First-principles data

With DFT-PBEsol, we obtain for the nickel chromium telluride NiCr$_2$Te$_4$ [I4$_1$/amd] a lattice constant a of 7.686 Å and a lattice constant c of 10.87 Å.